DFT results

[r2SCAN+rVV10] single Mo adatom on the Ta(110) surface whose outermost layer is one-quarter Bi (remark: the adatom is metastable, as it's lower once it enters or rearranges the surface; the adatom is partly embedded, or the surface buckles under it; the added element's arrangement is assumed): adatom–Ta bond length (shortest) at the most stable site = 2.38 Å, elevation above the unadsorbed surface's outermost atom at the energetically lowest site = 0.59 Å, Bader charge in the ground-state adsorption site = -0.42 e, abs(ms) of the adatom from Hirshfeld partitioning, lowest-energy adsorption site = 0.00 μ_B